Computed values

Hg3ZnSeSTe2 (Amm2) by DFT-LDA -> heat of formation -0.26 eV per atom
In4NP2Sb (P3m1, No. 156) by MS-PBEl -> heat of formation 0.10 eV per atom
CaCsSb (P4/nmm, No. 129) by PET-OMat-S+D3(BJ) (machine-learned potential) -> heat of formation -0.83 eV per atom
AlZnHgSc (F-43m, No. 216) by PBEsol+SOC -> heat of formation -0.32 eV per atom
ordered AlAs0.2Sb0.8 (R3m, No. 160) by r²SCAN -> heat of formation -0.32 eV per atom
BiSbAlS4I (Cm, No. 8) by DFT-LDA (remark: doubtful: it includes the strain energy of another functional's geometry) -> heat of formation -0.71 eV per atom
GaCu2Au4 (I4/mmm, No. 139) by PET-OMat-S (machine-learned potential) (remark: doubtful: it relaxed to a cell whose proportions differ from the given one's by over 8%) -> heat of formation -0.07 eV per atom
Ta5Rh2 (I4/mmm) by DFT-LDA (remark: doubtful: it includes the strain energy of another functional's geometry) -> heat of formation -0.21 eV per atom
GaZn2Pt (P4/mmm, No. 123) by vdW-DF3-opt1 -> heat of formation -0.32 eV per atom
Sc6Co4NiPd (I4/mmm) by rVV10 (remark: doubtful: it includes the strain energy of another functional's geometry) -> heat of formation -0.50 eV per atom
TaAgSe3 (Cmcm, No. 63) by HSE (remark: doubtful: it includes the strain energy of another functional's geometry) -> heat of formation -0.64 eV per atom
ordered Ba0.5Ca0.5Si2 (P-3m1, No. 164) by r²SCAN-L -> heat of formation -0.38 eV per atom
ordered AgAlSe0.5S1.5 (C2, No. 5) by r²SCAN -> heat of formation -0.87 eV per atom
Cs2SiS3 (C2/m, No. 12) by r²SCAN+D3(BJ)-ATM (remark: doubtful: it includes the strain energy of another functional's geometry) -> heat of formation -1.41 eV per atom
RuBa2H6 (Fm-3m, No. 225) by HSE -> heat of formation -0.69 eV per atom
Ru2Ag (P-6m2) by DFT-LDA (remark: doubtful: it includes the strain energy of another functional's geometry) -> heat of formation 0.35 eV per atom
ordered Sc0.25In0.5Ga0.25N (P3m1, No. 156) by PET-MAD-S 1.6 (machine-learned potential) -> heat of formation -0.65 eV per atom
PdZr2Sb3 (P-4m2, No. 115) by GGA-PBEsol -> heat of formation -0.65 eV per atom
Hg2MgSSe2 (Cmc21, No. 36) by PET-OMat-S (machine-learned potential) -> heat of formation -0.55 eV per atom
HfSnK2Se4 (P2/m, No. 10) by DFT-LDA -> heat of formation -1.14 eV per atom
Zn4RhIrSi2 (P-6m2, No. 187) by GGA-PBEsol -> heat of formation -0.42 eV per atom
ordered In0.25Al0.75P0.5Sb0.5 (C2, No. 5) by PBEsol+D3(BJ) (remark: doubtful: it includes the strain energy of another functional's geometry) -> heat of formation -0.20 eV per atom
TaLaBa2Se6 (R-3, No. 148) by GGA-PBEsol -> heat of formation -1.52 eV per atom
IrRh2Pt (I-4m2) by DFT-LDA (remark: doubtful: it includes the strain energy of another functional's geometry) -> heat of formation 0.02 eV per atom
AgMnF6 (R-3, No. 148) by GGA-PBEsol -> heat of formation -1.86 eV per atom
CdHg3SSe2Te (Cm) by rVV10 (remark: doubtful: it includes the strain energy of another functional's geometry) -> heat of formation -0.20 eV per atom
cubic SrF2, starting from the CaF2 prototype by DFT-LDA -> heat of formation -4.18 eV per atom [observed: formation enthalpy = -1216.3 kJ/mol, or -4.202 eV/atom (298 K)]
MoTi3C3N (Amm2, No. 38) by HSE (remark: doubtful: it includes the strain energy of another functional's geometry) -> heat of formation -0.98 eV per atom
Al3CuSc3Si2 (P-62m, No. 189) by rSCAN (remark: doubtful: it includes the strain energy of another functional's geometry) -> heat of formation -0.69 eV per atom
AlInB2Sb3P (Pmm2, No. 25) by BLYP (remark: doubtful: it includes the strain energy of another functional's geometry) -> heat of formation 0.21 eV per atom
V6IrAl (Pm-3) by HSE -> heat of formation -0.42 eV per atom
Ni2TiSi (Fm-3m, No. 225) by HSE -> heat of formation -0.69 eV per atom